Calculated properties

[r2SCAN shifted to the HSE06 gap] paulmooreite (Pb2As2O5): principal refractive index at 589 nm (9° from a) = 2.16, refractive index n along [010] at λ = 589 nm = 2.18, refractive index (589 nm, nearly ⊥ ab plane) = 2.23
[r2SCAN+rVV10 shifted to the HSE06 gap] tetragonal Rb2SnI2Br4 (I4/mmm, no. 139): RI at 589 nm (polarization ⊥ c) = 2.10, c-axis refractive index at 589 nm = 2.37
[r2SCAN+U shifted to the HSE06 gap] monoclinic LiCrP2O7 (C2, no. 5): principal refractive index at 589 nm (18° from a) = 1.73, refractive index n for 589 nm light polarised at 31° to the c axis = 1.75, refractive index n along [010] at λ = 589 nm = 1.76
[r2SCAN+rVV10 shifted to the HSE06 gap] orthorhombic sodium barium phosphide (Na4Ba3P4) (Immm, no. 71): refractive index na at 589 nm = 3.17, refractive index n along [010] at λ = 589 nm = 3.12, c-axis refractive index at 589 nm = 3.08
[r2SCAN+rVV10 shifted to the HSE06 gap] monoclinic rubidium beryllium indium bromide (RbBeInBr4) (P2_1/m, no. 11): n(589 nm) for E ⊥ bc = 1.95, refractive index n along [010] at λ = 589 nm = 1.98, c-axis refractive index at 589 nm = 1.99
[r2SCAN+rVV10 shifted to the HSE06 gap] rhombohedral intermetallic SrCa8Bi6 (R-3, no. 148): RI at 589 nm (polarization ⊥ c) = 4.33, c-axis refractive index at 589 nm = 4.70
[r2SCAN+rVV10 shifted to the HSE06 gap] Rb2Ni3Te4 (Fmmm): refractive index na at 589 nm = 3.74, refractive index n along [010] at λ = 589 nm = 3.81, c-axis refractive index at 589 nm = 4.16
[r2SCAN shifted to the HSE06 gap+SOC] tetragonal francium magnesium bismuth antimonide (FrMg4Bi2Sb) (P4/mmm, no. 123): RI at 589 nm (polarization ⊥ c) = 3.94, c-axis refractive index at 589 nm = 3.91
[r2SCAN+U+rVV10 shifted to the HSE06 gap] NH4Ni(HCO2)Cl2 (C2/c): refractive index (589 nm, nearly ⊥ bc plane) = 1.67, refractive index n along [010] at λ = 589 nm = 1.67, refractive index n for 589 nm light polarised at 6° to the c axis = 1.81
[r2SCAN+rVV10 shifted to the HSE06 gap] monoclinic PTeSe3 (P2_1/c, no. 14): refractive index (589 nm, nearly ⊥ bc plane) = 3.45, refractive index n for 589 nm light polarised at 7° to the c axis = 3.68, refractive index n along [010] at λ = 589 nm = 3.69
[r2SCAN+rVV10 shifted to the HSE06 gap] CaSnI4 (P2/m): n(589 nm) for E ⊥ bc = 2.39, refractive index n along [010] at λ = 589 nm = 2.47, c-axis refractive index at 589 nm = 2.48
[r2SCAN+rVV10 shifted to the HSE06 gap] HgCdSeS (R3m): RI at 589 nm (polarization ⊥ c) = 2.76, c-axis refractive index at 589 nm = 2.78
[r2SCAN shifted to the HSE06 gap] Rb2PtF8 (C2/m): refractive index n along [010] at λ = 589 nm = 1.53, principal refractive index at 589 nm (12° from a) = 1.69, refractive index n for 589 nm light polarised at 35° to the c axis = 1.77
[r2SCAN shifted to the HSE06 gap] tetragonal K2NaO(NO2) (I4cm, no. 108): RI at 589 nm (polarization ⊥ c) = 1.53, c-axis refractive index at 589 nm = 1.91
[r2SCAN+U+rVV10 shifted to the HSE06 gap] monoclinic V2O2(OH)3 (Cm, no. 8): refractive index n for 589 nm light polarised at 23° to the c axis = 1.94, refractive index n along [010] at λ = 589 nm = 2.05, principal refractive index at 589 nm (13° from a) = 3.19
[r2SCAN+rVV10 shifted to the HSE06 gap] Rb4Zr3Te16 (C2/c): refractive index n for 589 nm light polarised at 21° to the c axis = 3.42, refractive index n along [010] at λ = 589 nm = 4.05, principal refractive index at 589 nm (34° from a) = 4.70